r²SCAN ΔSCF on r²SCAN+rVV10 geometries predicts that a C atom (in a molecule with no bond to the surface; bonded to H, N and 2 C; one of 2 alike) of intact adsorbed SiH3(NiPr2) on amorphous SiO₂ with 4.1 OH groups/nm² (0.69 nm⁻² coverage) (remark: its lab check passed, but had no case like this; one small patch, and a learned potential made the glass; the surface is metastable, as it has a lower form; at best metastable, as a reacted form is lower) has an EB(C 1s) (adsorbate-free surface E_vac = 0, calibrated to one experimental line) of 291.50 eV.
RPBE//r²SCAN+rVV10 gives the reaction C2H5O* + H2 → EtOH + H* at a full inhibitor layer of ethanol (bound by EtOH → C2H5O* + ½ H2; 5.7 per nm²) on clean Ru(0001) (slab cell with a surface area of 1.57 nm²) (remark: r2SCAN+rVV10 missed its lab check on layers' densities and losses) a reaction energy to the adsorbed products, relative to the separated reactants of -0.38 eV, a reaction energy from the separated reactants to the separated products of -1.15 eV and a by-product desorption energy of -0.77 eV.
r2SCAN gives the fcc Ir(111)/Ir(111) interface with 3.5 × 10¹⁴ S atoms/cm² between the two sides (bottom to top, close-packed rows parallel, leads twinned) (remark: an idealized interface) a q_Bader(S), interlayer average of -0.24 e and a minimum S-Ir internuclear distance of 2.29 angstrom.
HSE06-D3(BJ)//r²SCAN+rVV10 gives the etch step NF3(g) → F (on 1 Si) + NF2 (on 1 Si) (NF3 breaking its N-F bond) on bare Si(100), with buckled dimers (p(2×2)) (1.18 nm² cell) (remark: not checked against measurements) an energy barrier from the adsorbed state of 0.36 eV, an ETS − E_separated reactants of 0.17 eV, a transition-state energy relative to the final state, ETS − EFS of 4.71 eV and an overall energy barrier (largest energy rise from any state to any later state) of 0.36 eV.
r²SCAN + a Boltzmann size-effect model predicts that Cu3Al (space group Pmmn) ((011) top surface, current in that plane and perpendicular to [100], single crystal with fully diffuse surfaces, with the a axis shorter than b) (remark: not checked against measurements; its bulk resistivity comes from a calculation that missed its lab check) has a 295 K resistivity of a 5 nm-thick film of 13.9 μΩ cm, a 295 K resistivity of a 10 nm-thick film of 9.61 μΩ cm and a 295 K resistivity of a 20 nm-thick film of 7.30 μΩ cm.
rev-vdW-DF2//r²SCAN+rVV10 gives a previously adsorbate-free noncrystalline InGaZnO₄ surface carrying 6.9 hydrogen adatoms per square nanometer (A = 1.16 nm² per surface cell) (remark: a rebuilt layer, which a real surface needn't reach; one patch of a glass that a learned potential made) a modification-induced vacuum level shift, measured against the potential deep inside the slab of -0.56 eV.
r²SCAN+rVV10 gives polar orthorhombic (Pca21) HfO2 ((111) film at 0% biaxial strain, lowest unconstrained path found for polarization reversal in 32 formula units) a volume per cation site at the transition state of 33.01 Å³ and a computed VBM–CBM gap (at the transition state) of 5.01 eV.
PBEsol predicts that Bi on graphene (one adsorbed atom) (no reaction with the surface) (remark: the same calculation in r2SCAN+rVV10 missed its lab check) has a −E_ads, relative to the free atom (positive for stable adsorption) of 0.04 eV.
transition-state theory on rev-vdW-DF2//r²SCAN+rVV10 predicts that MoOCl4 adsorbed on a-Si₂N₂O with NH₂, OH and NH surface densities of 1.7, 3.4 and 3.4 nm⁻² (10 Pa gas pressure, 1.18 nm² cell) (remark: not checked against measurements; one patch of a glass that a learned potential made; the slab has a lower form) has a log10 of the equilibrium fractional coverage by the intact molecule at 250 °C, ignoring reactions of -4.7.
PBEsol on r²SCAN geometries predicts that Ta-site Nb in amorphous Ta₃₆Si₁₄N₅₀ (avg. over sites) (remark: not checked against measurements; a learned potential made the glass; only 1 site gave a value) has a substitutional defect formation energy (bulk Nb and bulk Ta reservoirs) of 0.03 eV.
HSE06 ΔSCF on r²SCAN geometries gives an In atom (neighbours O at 2.05, 2.14, 2.19, 2.20 and 2.54 Å; H at 1.86 Å; nearest metal In at 3.13 Å; 1.86 Å from the defect) at interstitial H (charge -1; as H on metal; nearest metals In at 1.9 Å, In at 1.9 Å, In at 2.7 Å, In at 2.7 Å and In at 3.4 Å) in In₂O₃ in the amorphous phase (remark: not checked against measurements; a learned potential made the glass; usually not the lowest form at this charge; includes a lasting rearrangement of the glass; without the cell's charged background, about 0.2 eV higher per unit of positive charge) an In 3d binding energy relative to the average for indium in the defect-free film of -0.45 eV.
r²SCAN with semicore states predicts that an O atom (bonded to 3 Ga at 1.78 to 2.11 Å) in amorphous Ga-Zn oxide (Ga:Zn = 5:1) (defect-free, quenched sample 1) (remark: such values missed their lab check; a learned potential made the glass) has a ¹⁷O quadrupole coupling C_Q (eQV_zz/h) of 5.27 MHz.
r²SCAN+rVV10//rev-vdW-DF2 predicts that the formation of CH₂N* and H* from CH₃N* on the Mo/N-terminated β-Mo₂N(001) slab (remark: the same calculation in rev-vdW-DF2 missed its lab check) has a barrier height from the adsorbed reactant to the transition state of 0.39 eV.
ωB97M-V//ωB97X-D3(BJ) predicts that the gas-phase dissociation P(vinyl)⁻ (rearranged) → P + C2H3⁻ (remark: not checked against measurements) has a fragmentation energy at 0 K of 3.75 eV.
transition-state theory with Eckart tunneling on PW6B95-D3(BJ)//ωB97X-D3(BJ) predicts that the gas-phase protolysis Ru(C2H5)Cp(CO)2 + HN(CH3)2 → Ru(N(CH3)2)Cp(CO)2 + C2H6 (remark: the same calculation in ωB97M-V missed its lab check on rates) has a log₁₀ of the rate coefficient in cm³ molecule⁻¹ s⁻¹ at 100 °C in the high-pressure limit of -45.7, a log₁₀ of the rate coefficient in cm³ molecule⁻¹ s⁻¹ at 200 °C in the high-pressure limit of -39.5, a log₁₀ of the rate coefficient in cm³ molecule⁻¹ s⁻¹ at 300 °C in the high-pressure limit of -35.2 and a log₁₀ of the rate coefficient in cm³ molecule⁻¹ s⁻¹ at 400 °C in the high-pressure limit of -32.2.
r²SCAN+rVV10 predicts that the reaction AlBr* + 2 F* → Al vacancy + AlF2Br(g) at a top Al atom (originally bonded to 3 O and 3 F) on fluorine-passivated α-Al₂O₃(0001) with 15.3 fluorine atoms per nm² (A = 1.37 nm² per surface cell) (remark: not checked against measurements) has an energy cost of releasing the etch product from the surface into the gas phase of 3.63 eV.
rev-vdW-DF2 predicts that an ordered monolayer of the thiol C10H5F17S (R-SH → RS* + H*, R = 1H,1H,2H,2H-perfluorodecyl, H* on a surface anion) on clean (-111) surface of monoclinic ZrO₂ (areal density 2.25 nm⁻², 1-molecule supercell) (remark: this kind of calculation missed its lab check; such tilts were far too large) has a chain tilt angle from the surface normal of 56 deg.
RPBE//rev-vdW-DF2 predicts that the reaction SiI2N(C(CH3)(NCH3))(CH3)* → SiIN(C(CH3)(NCH3))(CH3)* + I* on Ni/Si-terminated NiSi(111) (remark: not checked against measurements) has an energy of reaction with all species adsorbed separately of -0.84 eV.
r²SCAN+rVV10 predicts that a substrate-free cubic CeO₂ film (Fm-3m fluorite phase, (110) orientation, 8 cation layers) (each face losing 2 O per 42 Å² and gaining 2 F for every O lost) (remark: not checked against measurements; the k-mesh can miss a band edge) has an E_vac − E_CBM(bulk) averaged over both faces of 7.26 eV.
LC-ωPBE-D3(BJ)/SMD//B3LYP-D4 predicts that hydrolytic cleavage of the silicon–oxygen bond of the SiO₂ model compound Si(OH)F₂-OSi(OH)₃ by H₃O⁺ in aqueous acid (with 3 extra explicit water molecules and 1 M etchant, via an associative route other than the lowest route identified) (remark: this method missed its lab check; probably too high, as the hydronium must stay beside the bond) has a Gibbs free energy barrier at 25 °C (largest rise from the reactants or any preceding minimum) of 82.3 kJ mol⁻¹.
ωB97M-V//ωB97X-D3(BJ) predicts that the gas-phase dissociative ionization e⁻ + Nb(NtBu)(NEt2)3 → Nb(NtBu)(NEt2)2⁺ (rearranged) + NEt2 + 2 e⁻ (remark: not checked against measurements) has a thermodynamic threshold energy at 0 K of 9.14 eV.
CCSD(T)//ωB97X-D3(BJ) gives the gas-phase dissociative ionization e⁻ + BH2(OEt) → BH2⁺ + OEt + 2 e⁻ (remark: not checked against measurements; a structure keeps a stray imaginary mode) a thermodynamic threshold energy at 0 K of 14.24 eV.
HSE06+rVV10 on r²SCAN+rVV10 geometries gives Zr on free-standing 1L h-BN with a V_B whose 3 under-coordinated rim atoms are replaced by O (remark: not checked against measurements; a trap on the path costs more to leave; the highest hop lies on one face, not in the crossing; assumes that the spin changes freely) a penetration barrier through the sheet from the landing site of 1.21 eV.
r2SCAN gives a tin monovacancy in alpha-SnO (in the q = -2 charge state) (remark: such values missed their lab check) an O 1s ΔBE (initial state, defective minus perfect crystal, 4-atom average at 2.5 Å from the defect center) of -0.97 eV.
ωB97X-D3(BJ) predicts that gaseous pyrrole has a distance between bonded carbon and hydrogen atoms of 1.079 angstrom, a shortest C–C bond length of 1.371 angstrom, a C-C bond length (max.) of 1.425 angstrom, a distance between bonded nitrogen and carbon atoms of 1.370 angstrom and a distance between bonded nitrogen and hydrogen atoms of 1.003 angstrom.
r2SCAN gives the F-for-O substitution in amorphous In-Zn oxide with 1 In to every 1 Zn (EF = E_CBM, μ referenced to ½F₂ and ½O₂) (remark: a learned potential made the glass; not checked against measurements; some sites trap no further electrons) a σ of the defect formation energy E^f over all sampled sites for q = +1 of 0.22 eV.
RPBE ΔSCF on r²SCAN+rVV10 geometries predicts that an O atom (bonded to O, and to Rh of the surface) of intact adsorbed O2 on clean Rh(111) (1.01 nm⁻² coverage) has an O 1s binding energy (referenced to the Fermi level, calibrated to one measured line) of 530.53 eV.
ωB97M-V/C-PCM//B3LYP-D4 gives the aqueous cleavage of the Si-B bond of Si(OH)3-BH3⁻ (a cluster model of boron-doped silicon) by OH⁻ (extra explicit H2O: 3, etchant: 1 mol/L, mechanism: dissociative) (remark: this method missed its lab check; continuum solvation is poor at so high a charge) a Gibbs free energy barrier at 25 °C (largest rise from the reactants or any preceding minimum) of 138.4 kJ mol⁻¹ and a log10 of the Eyring rate constant per bond (s⁻¹) at 25 °C and 1 M etchant of -11.4.
HSE06 gives a trivalent silicon defect (bonded to two Si and one O) capped with H near the (001) Si/Al₂O₃ interface (in the silicon, 0.6 Å away from interface 1 with Al₂O₃, top (001) face) (remark: one site in one model; a lower structure may be missing; this method missed its lab check) a passivation energy relative to H₂ molecules (negative if exothermic) with the Fermi level at Si midgap of -1.15 eV.
a collision-limit estimate on CCSD(T)//PBE0-D3(BJ) gives the gas-phase reaction SnF4(SMe2) → SnF4 + Me2S (remark: not checked against measurements) a log10 of the upper-bound first-order rate constant (s⁻¹) in the high-pressure limit at 200 °C of 7.8, a log10 of the upper-bound first-order rate constant (s⁻¹) in the high-pressure limit at 300 °C of 9.5 and a log10 of the upper-bound first-order rate constant (s⁻¹) in the high-pressure limit at 400 °C of 10.7.
r2SCAN gives GaAs (space group F-43m) (in biaxial tension in (111), equal strains in the plane, free along its normal) a stiffness of the softest long-wavelength acoustic mode at 16% biaxial strain of 11.7 GPa.
RPBE on r²SCAN geometries gives the recoil ejection of N from the surface of clean AlN(10-10) surface (outermost N atom with 3 N-Al bonds to the surface, recoil along the outward surface normal, 0.93 nm² cell, 0 K) (remark: not checked against measurements) a single-point removal energy of neutral N with no geometry optimization of 8.42 eV.